First-principles data

BaCuO2(O2) [P-1] by r2SCAN => rms displacement along one axis at 298 K (Ba) 0.104 Å, rms displacement along one axis at 298 K (Cu) 0.101 Å, rms displacement along one axis at 298 K (O) 0.125 Å
hexagonal Sb2Te [P-3m1] by r²SCAN+rVV10 => rms displacement along one axis at 298 K (Sb) 0.118 Å, rms displacement along one axis at 298 K (Te) 0.105 Å
YSc2N3 [P-3m1] by r2SCAN => rms displacement along one axis at 298 K (Y) 0.054 Å, rms displacement along one axis at 298 K (Sc) 0.061 Å, rms displacement along one axis at 298 K (N) 0.065 Å
ruthenium(III) bromide (RuBr3) [P6_3/mcm] by r²SCAN+rVV10 => rms displacement along one axis at 298 K (Ru) 0.116 Å, rms displacement along one axis at 298 K (Br) 0.136 Å
dichromium pentoxide (Cr2O5) [Pmmn] by r²SCAN+U+rVV10 => rms displacement along one axis at 298 K (Cr) 0.085 Å, rms displacement along one axis at 298 K (O) 0.114 Å
orthorhombic CaNbO3 by r2SCAN => rms displacement along one axis at 298 K (Ca) 0.090 Å, rms displacement along one axis at 298 K (Nb) 0.054 Å, rms displacement along one axis at 298 K (O) 0.081 Å
magnesium zinc nickel oxide Mg14ZnNiO16 [P4/mmm] by r²SCAN+U => rms displacement along one axis at 298 K (Mg) 0.063 Å, rms displacement along one axis at 298 K (Zn) 0.066 Å, rms displacement along one axis at 298 K (Ni) 0.058 Å, rms displacement along one axis at 298 K (O) 0.063 Å
F8SbY [P2_1/m] by r2SCAN => rms displacement along one axis at 298 K (Y) 0.089 Å, rms displacement along one axis at 298 K (Sb) 0.089 Å, rms displacement along one axis at 298 K (F) 0.127 Å
Hf2S [P63/mmc] by r2SCAN => rms displacement along one axis at 298 K (Hf) 0.061 Å, rms displacement along one axis at 298 K (S) 0.066 Å
iron scandium tin oxide FeSc2SnO6 [P1] by r²SCAN+U => rms displacement along one axis at 298 K (Fe) 0.075 Å, rms displacement along one axis at 298 K (Sc) 0.068 Å, rms displacement along one axis at 298 K (Sn) 0.060 Å, rms displacement along one axis at 298 K (O) 0.075 Å
barium titanate (BaTiO3) [C2/c] by r2SCAN => rms displacement along one axis at 298 K (Ba) 0.097 Å, rms displacement along one axis at 298 K (Ti) 0.080 Å, rms displacement along one axis at 298 K (O) 0.108 Å
MgSnF6 [R-3] by r2SCAN => rms displacement along one axis at 298 K (Mg) 0.088 Å, rms displacement along one axis at 298 K (Sn) 0.079 Å, rms displacement along one axis at 298 K (F) 0.116 Å
Fe2VSn intermetallic [Fm-3m] by r2SCAN => rms displacement along one axis at 298 K (Fe) 0.072 Å, rms displacement along one axis at 298 K (V) 0.069 Å, rms displacement along one axis at 298 K (Sn) 0.068 Å
Ag(XeF2)2(PF6) [I4/mcm] by r²SCAN+rVV10 => rms displacement along one axis at 298 K (Ag) 0.151 Å, rms displacement along one axis at 298 K (P) 0.128 Å, rms displacement along one axis at 298 K (Xe) 0.136 Å, rms displacement along one axis at 298 K (F) 0.184 Å
NASICON-type CsHf2O12P3 by r2SCAN => rms displacement along one axis at 298 K (Cs) 0.140 Å, rms displacement along one axis at 298 K (Hf) 0.062 Å, rms displacement along one axis at 298 K (P) 0.067 Å, rms displacement along one axis at 298 K (O) 0.102 Å
zinc chromium sulfide ZnCr5S8 [I-4m2] by r2SCAN => rms displacement along one axis at 298 K (Zn) 0.090 Å, rms displacement along one axis at 298 K (Cr) 0.080 Å, rms displacement along one axis at 298 K (S) 0.080 Å
Ag2CdGeS4 [Pna2_1] by r2SCAN => rms displacement along one axis at 298 K (Ag) 0.187 Å, rms displacement along one axis at 298 K (Cd) 0.143 Å, rms displacement along one axis at 298 K (Ge) 0.106 Å, rms displacement along one axis at 298 K (S) 0.130 Å
GaAsO4 [C2221] by r2SCAN => rms displacement along one axis at 298 K (Ga) 0.103 Å, rms displacement along one axis at 298 K (As) 0.098 Å, rms displacement along one axis at 298 K (O) 0.129 Å
Ag2BeSnS4 [I-42m] by r2SCAN => rms displacement along one axis at 298 K (Ag) 0.181 Å, rms displacement along one axis at 298 K (Be) 0.113 Å, rms displacement along one axis at 298 K (Sn) 0.101 Å, rms displacement along one axis at 298 K (S) 0.111 Å
In4S2Se3 [C2/m] by r²SCAN+rVV10 => rms displacement along one axis at 298 K (In) 0.107 Å, rms displacement along one axis at 298 K (Se) 0.101 Å, rms displacement along one axis at 298 K (S) 0.105 Å
Ba2F6OTi [Cc] by r2SCAN => rms displacement along one axis at 298 K (Ba) 0.095 Å, rms displacement along one axis at 298 K (Ti) 0.082 Å, rms displacement along one axis at 298 K (O) 0.115 Å, rms displacement along one axis at 298 K (F) 0.119 Å
yttrium gallium oxide Y3GaO6 [Cmc2_1] by r2SCAN => rms displacement along one axis at 298 K (Y) 0.065 Å, rms displacement along one axis at 298 K (Ga) 0.067 Å, rms displacement along one axis at 298 K (O) 0.077 Å
Ba3Cu2F2O4 [I4/mmm] by r2SCAN => rms displacement along one axis at 298 K (Ba) 0.082 Å, rms displacement along one axis at 298 K (Cu) 0.074 Å, rms displacement along one axis at 298 K (O) 0.092 Å, rms displacement along one axis at 298 K (F) 0.132 Å
rubidium (Rb) [Im-3m] by r2SCAN (remark: At 298 K the displacement of Rb is too large for harmonic theory to hold) => rms displacement along one axis at 298 K (Rb) 0.417 Å
Mg30ZnFeO32 [P4/mmm] by r²SCAN+U => rms displacement along one axis at 298 K (Mg) 0.063 Å, rms displacement along one axis at 298 K (Zn) 0.067 Å, rms displacement along one axis at 298 K (Fe) 0.060 Å, rms displacement along one axis at 298 K (O) 0.063 Å
Sr2AgF8 [Immm] by r2SCAN => rms displacement along one axis at 298 K (Ag) 0.088 Å, rms displacement along one axis at 298 K (Sr) 0.095 Å, rms displacement along one axis at 298 K (F) 0.122 Å
yttrium zirconium oxide Y6ZrO12 [R-3] by r2SCAN => rms displacement along one axis at 298 K (Y) 0.065 Å, rms displacement along one axis at 298 K (Zr) 0.060 Å, rms displacement along one axis at 298 K (O) 0.078 Å
Mn3Ni intermetallic [P6_3/mmc] by r2SCAN => rms displacement along one axis at 298 K (Mn) 0.077 Å, rms displacement along one axis at 298 K (Ni) 0.075 Å
TlCu(CO3)(OH) [P63/m] by r²SCAN+rVV10 => rms displacement along one axis at 298 K (Tl) 0.142 Å, rms displacement along one axis at 298 K (Cu) 0.112 Å, rms displacement along one axis at 298 K (H) 0.199 Å, rms displacement along one axis at 298 K (C) 0.107 Å, rms displacement along one axis at 298 K (O) 0.131 Å
jadeite (AlNaO6Si2) [C2/c] by r2SCAN => rms displacement along one axis at 298 K (Na) 0.101 Å, rms displacement along one axis at 298 K (Al) 0.061 Å, rms displacement along one axis at 298 K (Si) 0.057 Å, rms displacement along one axis at 298 K (O) 0.073 Å
magnesium manganese sulfide Mg3MnS4 [P2/c] by r2SCAN => rms displacement along one axis at 298 K (Mg) 0.095 Å, rms displacement along one axis at 298 K (Mn) 0.101 Å, rms displacement along one axis at 298 K (S) 0.082 Å
silver nickel fluoride AgNiF3 [Pnma] by r²SCAN+U => rms displacement along one axis at 298 K (Ag) 0.121 Å, rms displacement along one axis at 298 K (Ni) 0.079 Å, rms displacement along one axis at 298 K (F) 0.120 Å